DFT-r2SCAN gives the (100) surface plane of CuMoTi in No. 129 (d_slab = 7.8 Å) a mean distance to the closest neighbouring atom of 2.567 Å, a film thickness measured between the outermost atomic centers of 6.108 Å and a shortest interatomic contact of 2.473 Å.
DFT-r2SCAN gives the (101) surface plane of Ni2Zr2Sb in No. 127 (d_slab = 9.6 Å) a mean distance to the closest neighbouring atom of 2.513 Å, a film thickness measured between the outermost atomic centers of 8.540 Å and a shortest interatomic contact of 2.377 Å.
DFT-HSE06 predicts that the (100) surface plane of ZrLi2O3 in No. 65 (d_slab = 4.2 Å) has a mean distance to the closest neighbouring atom of 1.950 Å, a film thickness measured between the outermost atomic centers of 2.323 Å and a shortest interatomic contact of 1.910 Å.
DFT-r2SCAN predicts that the (110) surface of Ca2ZnGa6 in C2/m (20.1 Å film) has a mean distance to the closest neighbouring atom of 2.705 Å, a film thickness measured between the outermost atomic centers of 19.36 Å and a shortest interatomic contact of 2.537 Å.
HSE06+D3 predicts that a two-dimensional structure of TaOI2 in No. 12 (1-layer slab) has a mean distance to the closest neighbouring atom of 2.376 Å, an out-of-plane distance between the outermost atoms of 4.605 Å, an a-axis lattice constant of 3.864 Å and a b-axis length of 7.433 Å.
DFT-r2SCAN predicts that the (10-10) surface plane of Ni2RhTe6 in No. 162 (d_slab = 11.6 Å) has a mean distance to the closest neighbouring atom of 2.507 Å and a shortest interatomic contact of 2.458 Å.
DFT-r2SCAN predicts that the (100) surface of Mg3Ru in I4/mmm (4.1 Å film) has a mean distance to the closest neighbouring atom of 2.677 Å, a film thickness measured between the outermost atomic centers of 4.126 Å and a shortest interatomic contact of 2.579 Å.
DFT-HSE06 gives the (100) surface plane of ZnBa2AsSb in No. 11 (d_slab = 14.9 Å) a mean distance to the closest neighbouring atom of 2.779 Å, a film thickness measured between the outermost atomic centers of 12.98 Å and a shortest interatomic contact of 2.379 Å.
DFT-HSE06 predicts that the (110) surface plane of In2SeS in No. 31 (d_slab = 7.6 Å) has a mean distance to the closest neighbouring atom of 2.538 Å, a film thickness measured between the outermost atomic centers of 6.831 Å and a shortest interatomic contact of 2.459 Å.
DFT-r2SCAN predicts that the (100) surface plane of Au2Ca4Sr in No. 11 (d_slab = 7.6 Å) has a mean distance to the closest neighbouring atom of 3.032 Å, a film thickness measured between the outermost atomic centers of 5.538 Å and a shortest interatomic contact of 2.966 Å.
HSE06+D3 predicts that a two-dimensional structure of AlGaSeS in No. 164 (N = 2 layers) has a mean distance to the closest neighbouring atom of 2.385 Å, an out-of-plane distance between the outermost atoms of 13.01 Å and an average interlayer spacing of 8.350 Å.
DFT-PBEsol predicts that the (010) surface plane of CoFeLa2CGe2 in No. 8 (d_slab = 10.1 Å) has a mean distance to the closest neighbouring atom of 2.165 Å, a film thickness measured between the outermost atomic centers of 8.209 Å and a shortest interatomic contact of 1.715 Å.
DFT-r2SCAN gives the (101) surface plane of Al3Ru2 in No. 139 (d_slab = 12.0 Å) a mean distance to the closest neighbouring atom of 2.509 Å, a film thickness measured between the outermost atomic centers of 11.09 Å and a shortest interatomic contact of 2.443 Å.
DFT-PBEsol predicts that the (001) surface of La2In in Pnma (19.5 Å film) has a mean distance to the closest neighbouring atom of 3.234 Å, a film thickness measured between the outermost atomic centers of 17.86 Å and a shortest interatomic contact of 3.098 Å.
DFT-r2SCAN predicts that the (110) surface of SrCa2Al in P4/mmm (8.0 Å film) has a mean distance to the closest neighbouring atom of 3.433 Å, a film thickness measured between the outermost atomic centers of 6.174 Å and a shortest interatomic contact of 3.202 Å.
DFT-r2SCAN predicts that the (100) surface plane of Ru2BaGe2 in No. 70 (d_slab = 9.5 Å) has a mean distance to the closest neighbouring atom of 2.573 Å, a film thickness measured between the outermost atomic centers of 7.941 Å and a shortest interatomic contact of 2.340 Å.
DFT-r2SCAN predicts that the (11-20) surface plane of NiPt2PdGe2 in No. 156 (d_slab = 6.0 Å) has a mean distance to the closest neighbouring atom of 2.407 Å, a film thickness measured between the outermost atomic centers of 4.102 Å and a shortest interatomic contact of 2.320 Å.
DFT-r2SCAN gives the (11-20) surface plane of Nb2TaC2 in No. 166 (d_slab = 9.4 Å) a mean distance to the closest neighbouring atom of 2.113 Å, a film thickness measured between the outermost atomic centers of 7.781 Å and a shortest interatomic contact of 2.027 Å.
r2SCAN+D3(BJ) gives a two-dimensional structure of Ti3ZrSe8 in No. 166 (1-layer slab) a mean distance to the closest neighbouring atom of 2.572 Å, an out-of-plane distance between the outermost atoms of 3.096 Å and an a-axis lattice constant of 7.213 Å.
DFT-HSE06 predicts that the (100) surface plane of Al5P3Sb2 in No. 44 (d_slab = 8.1 Å) has a mean distance to the closest neighbouring atom of 2.401 Å, a film thickness measured between the outermost atomic centers of 7.125 Å and a shortest interatomic contact of 2.318 Å.
DFT-PBEsol predicts that a thin (0001)-oriented layer of Fe (roughly 8 Å in thickness, outermost Fe sites occupied by Ag) (remark: doubtful) has a mean distance to the closest neighbouring atom of 2.359 Å.
DFT-HSE06 gives the (11-20) surface plane of BiSn3LiTe5 in No. 160 (d_slab = 6.6 Å) a mean distance to the closest neighbouring atom of 2.830 Å, a film thickness measured between the outermost atomic centers of 4.397 Å and a shortest interatomic contact of 2.718 Å.
HSE06+D3 gives a two-dimensional structure of Zr2Hf3S4Se6 in No. 8 (1-layer slab) a mean distance to the closest neighbouring atom of 2.596 Å, an out-of-plane distance between the outermost atoms of 3.260 Å, an a-axis lattice constant of 3.711 Å and a b-axis length of 32.11 Å.
r2SCAN+D3(BJ) predicts that a two-dimensional structure of V2TiHfSe8 in No. 12 (1-layer slab) has a mean distance to the closest neighbouring atom of 2.540 Å, an out-of-plane distance between the outermost atoms of 3.201 Å, an a-axis lattice constant of 3.519 Å and a b-axis length of 12.24 Å.
DFT-r2SCAN predicts that the (100) surface plane of AlZn2Mg2 in No. 127 (d_slab = 9.9 Å) has a mean distance to the closest neighbouring atom of 2.595 Å, a film thickness measured between the outermost atomic centers of 8.293 Å and a shortest interatomic contact of 2.483 Å.
DFT-r2SCAN predicts that the (11-20) surface plane of Ga2Cu2ZrY in No. 187 (d_slab = 6.4 Å) has a mean distance to the closest neighbouring atom of 2.603 Å, a film thickness measured between the outermost atomic centers of 4.483 Å and a shortest interatomic contact of 2.457 Å.
DFT-r2SCAN gives the (11-20) surface plane of ZnV2N in No. 166 (d_slab = 4.3 Å) a mean distance to the closest neighbouring atom of 2.071 Å, a film thickness measured between the outermost atomic centers of 2.929 Å and a shortest interatomic contact of 1.862 Å.
DFT-r2SCAN predicts that the (0001) surface plane of Co4Fe3Ge2 in No. 164 (d_slab = 14.8 Å) has a mean distance to the closest neighbouring atom of 2.392 Å, a film thickness measured between the outermost atomic centers of 13.71 Å and a shortest interatomic contact of 2.327 Å.
DFT-r2SCAN predicts that the (0001) surface plane of Rh3Ru4 in No. 176 (d_slab = 10.7 Å) has a mean distance to the closest neighbouring atom of 2.599 Å, a film thickness measured between the outermost atomic centers of 8.544 Å and a shortest interatomic contact of 2.561 Å.
DFT-r2SCAN predicts that the (11-20) surface plane of AuCaAs in No. 187 (d_slab = 15.2 Å) has a mean distance to the closest neighbouring atom of 2.701 Å, a film thickness measured between the outermost atomic centers of 13.57 Å and a shortest interatomic contact of 2.464 Å.
DFT-r2SCAN gives the (101) surface plane of Pd3Ca2 in No. 127 (d_slab = 10.7 Å) a mean distance to the closest neighbouring atom of 2.723 Å, a film thickness measured between the outermost atomic centers of 9.269 Å and a shortest interatomic contact of 2.638 Å.
HSE06+D3 gives a sheet of ScBiSb2Se6 in Cm (1 layer) a mean distance to the closest neighbouring atom of 2.714 Å, an out-of-plane distance between the outermost atoms of 6.783 Å, an a-axis lattice constant of 3.974 Å and a b-axis length of 7.059 Å.